DFT results

With DFT-PBEsol, we obtain for B-substituted wurtzite GaN (2.08% cation-site substitution) (fully relaxed Ga47BN48 supercell, one special quasi-random structure) (remark: the same calculation in r2SCAN+rVV10 missed its lab check) an optical dielectric constant normal to the c-axis of 5.84 and an ε_∞,∥ of 6.02.
With transition-state theory on optB88-vdW//r²SCAN+rVV10, we obtain for the reaction MoF6 → MoF5* + F* at a full inhibitor layer of (dimethylamino)trimethylsilane (bound by SiMe3(NMe2) + H* → SiC3H9* + C2H7N; 2.8 per nm²) on amorphous SiO2 film surface with an areal OH density of 4.1/nm² (A = 1.45 nm², P = 10 Pa) (remark: not checked against measurements; from a constrained structure, not a true saddle; includes a rearrangement of the surface; one patch of a glass that a learned potential made; the slab has a lower form; with estimated vibrations) a log k (base 10, k in s⁻¹) for the surface reaction from the adsorbed state at 400 °C of 3.9.
Calculations on an adlayer of acac on Al-terminated RuAl(100) (1.61 nm² cell, acac: acetylacetonate) with rev-vdW-DF2 (remark: lies above a mixture of thinner and denser layers in rev-vdW-DF2) yield a Φ at 1.2 adsorbates per nm² of 2.90 eV, a mean Bader partial charge summed over each adsorbate, at 1.2 adsorbates per square nanometer of -1.14 e, a Φ at 1.9 adsorbates per nm² of 2.74 eV, a mean Bader partial charge summed over each adsorbate, at 1.9 adsorbates per square nanometer of -1.16 e, a Φ at 4.3 adsorbates per nm² of 2.27 eV and a mean Bader partial charge summed over each adsorbate, at 4.3 adsorbates per square nanometer of -1.17 e.
With RPBE//rev-vdW-DF2, we obtain for the reaction CH3CH2OH* → CH2CH2OH* + H* on Ir(111) precovered with 11.6 F per nm² (1.03 nm² cell) (remark: any barrier to entering the layer is left out) a transition-state energy relative to the gas-phase reactant of -0.08 eV.